The coherent twin boundary on (111) in cubic Ir [#225] (ε∥ = −2% (biaxial, in-plane, tension positive)) was studied in r2SCAN (remark: not checked against measurements), where its fault energy equals 210 mJ/m².